Calculated properties

Crystal & Space group & System & Functional & Remark & Result \\
\hline
ordered Hf$_{0.5}$Zr$_{0.5}$O$_2$ & P2$_1$ & Pd interstitial, ordered structure, atoms exchanged with the bulk elements & r²SCAN with HSE06 band edges & a lower state may be missing; not checked against measurements & defect formation energy at mid-gap 5.28 eV; equilibrium charge state for a mid-gap Fermi level 0.00 e \\
boron nitride & F$\bar{4}$3m & Ag interstitial & r²SCAN with HSE06 band edges & a lower state may be missing; not converged with the cell's size; less sure for a partly filled d or f shell; a charge may not be stable; an unsure finite-size correction; the host's gap may be too narrow & (3+/2+) level relative to the valence band maximum 0.22 eV; (3+/2+) level's depth below the conduction band minimum 5.57 eV \\
H$_2$* → 2 H* on Al/Rh-terminated RhAl(110) with 4.9 I atoms per nm² preadsorbed & - & simulation cell of 1.01 nm² in the surface plane & harmonic transition-state theory on RPBE//rev-vdW-DF2 & - & log₁₀ of the forward rate constant k$_f$ (s⁻¹) at 200 °C 13.0; log₁₀ of the forward rate constant k$_f$ (s⁻¹) at 300 °C 13.1; log₁₀ of the forward rate constant k$_f$ (s⁻¹) at 400 °C 13.1; common logarithm of the rate constant of the back reaction in s⁻¹ per site, at 300 °C and unit coverages 8.9; common logarithm of the reaction probability per surface collision from the gas phase at 300 °C, layer blocking not included -2.8 \\
a-In-Ga-O (cation ratio In:Ga = 3:1) & - & Ga atom (with a share of the trapped electrons; neighbours O at 1.86, 1.91 and 2.00 Å; nearest metal In at 2.85 Å; 3.43 Å from the defect) at an O vacancy holding one H (charge -1; as H on metal; the missing O was bonded to 2 In and 2 Ga; nearest metals Ga at 1.8 Å, In at 2.3 Å, In at 2.6 Å, Ga at 3.4 Å and Ga at 3.5 Å) & r2SCAN & such values missed their lab check; a learned potential made the glass; the structure isn't a minimum in HSE06; it may ionize in a larger cell; metals trap two of the electrons, and in HSE06 such forms are almost never as stable as charge +1; includes a lasting rearrangement of the glass; the sign means little, as η is near 1 & ⁷¹Ga quadrupolar coupling constant C_Q 15.6 MHz; asymmetry parameter η of the electric field gradient tensor 0.91 \\
hydroxylated (101) surface of α-cristobalite SiO$_2$, 4.9 OH nm⁻², all single silanols & - & reaction O-H* + Mn(MeCp)(CO)3 → O-Mn(CO)3* + MeCpH (first ligand exchange), 1.63 nm² slab cell & r²SCAN+rVV10 & - & d(H–C) at the TS (bond formed) 1.28 Å; d(Mn–O) at the TS (bond formed) 2.01 Å; TS bond length of the O–H bond that is cleaved 1.34 Å; length of the shortest of 5 scissile Mn–C bonds in the TS geometry 2.32 Å; TS bond length r(Mn–C), longest of 5 bonds broken in the reaction 3.15 Å; lower limit of the transition-state imaginary frequency 782 cm-1 \\
CH$_2$NH adsorbed on the Al/Ru termination of RuAl(110) & - & - & rev-vdW-DF2 & this method missed its lab check & surface binding energy of the adsorbate, E$_b$ (negative if bound) -1.93 eV; E$_f$ [CH$_4$(g)/NH$_3$(g)/H$_2$(g) reference] 0.48 eV \\
aqueous-phase conversion of [Ce(C$_6$H$_5$O$_7$)(H$_2$O)$_5$]⁺ to [Ce(C$_6$H$_5$O$_7$)(OH)(H$_2$O)$_4$] with release of H⁺ & - & ligand, in any protonation state: citrate & r²SCAN-D4/SMD//B3LYP-D4 with 12 explicit outer waters & the same calculation in ωB97M-V/SMD missed its lab check; the method's mean absolute error on like measurements is 2.6 log units & dissociation constant (pKa, 25 °C) 6.3 \\
HCOOH* dissociation to CHOH* + O* on (CH$_3$)$_3$CN/Mo(110) with 1.7 (CH$_3$)$_3$CN species/nm² & - & simulation cell of 1.75 nm² in the surface plane & rev-vdW-DF2 & not checked against measurements & surface reaction energy ΔE, each adsorbate in its own cell -1.21 eV \\
gaseous Ti(NH2)2 & - & name: diamidotitanium & G0W0@ωB97X-D3(BJ)//ωB97X-D3(BJ) & not checked against measurements & E$_B$ of occupied level 7 (numbered from the HOMO, degenerate levels grouped) 15.6 eV; E$_B$ of occupied level 8 (numbered from the HOMO, degenerate levels grouped) 25.2 eV \\
the reaction Si2H6* + Cl* → SiH3SiH2* + HCl* on Si-terminated NbSi2(10-12) precovered with 9.1 Cl per nm² & - & 1.53 nm² cell & RPBE//rev-vdW-DF2 & the surface itself rearranges; the layer rearranges into a lower form than its reference; an adsorbed state may be short-lived; it may split as it lands; the layer rearranges into a higher form than its reference, and a lower one may exist; the layer has a lower arrangement that the search missed; the barrier may be too high, as the path starts above the reactants' lowest state; the search may have missed a lower arrangement of the layer; may include a further rebuilding of the surface & E$_a$ relative to separately adsorbed reactants 2.93 eV \\
bare MgO(100) surface & - & ordered monolayer of the alcohol C12H26O (R-OH → RO* + H*, R = dodecyl, H* on a surface anion), 3.25 molecules per square nanometre, with 2 in the computational cell & optB88-vdW on rev-vdW-DF2 geometries & this kind of calculation missed its lab check; such changes were mostly too negative; protons moved, so the layer isn't quite the equation's product & ΔWF upon coating (vacuum-level offset, band bending not included) 0.04 eV \\
dissociation of adsorbed PH$_3$ into adsorbed PH$_2$ and H on the Co/Si-terminated CoSi$_2$(110) surface & - & - & RPBE//rev-vdW-DF2 & - & reaction barrier measured from the adsorbed reactant 0.84 eV; TS energy vs. gas-phase reactant -0.07 eV \\
TaSi2 & P6222 & O trapped at a vacancy of Ta & PBEsol on rescaled r²SCAN geometries & not checked against measurements & common logarithm of the vacancy content per matrix atom that puts half of the O in O–vacancy complexes at 100 °C -24.9; common logarithm of the vacancy content per matrix atom that puts half of the O in O–vacancy complexes at 400 °C -14.1; common logarithm of the vacancy content per matrix atom that puts half of the O in O–vacancy complexes at 800 °C -9.0 \\
amorphous phase of TiSi$_2$O$_6$ & - & reaction Si-O + H2O → Si-OH + H-O of one molecule with one Si-O bond, at one 1.66 Å bond picked for a low transition state, with the attacked Si bonded to 4 O, and the leaving O to 1 Si and 1 Ti at an angle of 142° to the bond, before the molecule comes & r²SCAN+rVV10 & a learned potential made the glass & Bader charge on the attacked Si atom 3.25 e; Bader charge on the leaving O atom -1.36 e \\
HfO2 & Pca21 & F on O's site next to F on O's site, charge +1, spin 1/2, on the O site with 3 Hf at a mean 2.10 Å and the O site with 3 Hf at a mean 2.10 Å, about C1 symmetry, nucleus: Hf with 7 O at 2.07 to 2.25 Å, 3.18 Å from the atom with the most spin & HSE06 & this charge is never the stable one; the electron may be partly the host's own & net spin within the atom's Voronoi cell 0.213 electrons; atomic s spin population ρ$_s$ (PAW sphere) 0.001 electrons; integrated p spin density inside the atomic PAW sphere 0.004 electrons; d-projected spin magnetization within the atom's PAW sphere 0.168 electrons \\
zeta-niobia & - & As at the O position, site 8f, 2 × Nb, mean distance 1.94 Å, growth optimized for incorporation, Δμ(As) = 0 eV, Δμ(O) = -3.19 eV vs. elemental references & r²SCAN with HSE06 band edges & a lower state may be missing; an unsure finite-size correction; not checked against measurements & defect formation energy of the +7 charge state for E$_F$ at the valence band edge -16.70 eV; defect formation energy at mid-gap -2.48 eV \\